Task: estimate the MACE-MPA-0 (machine-learned potential) result for Cr7Ge (R-3m) (close pair).
Answer: interaction energy of the pair (negative for attraction) 0.305 eV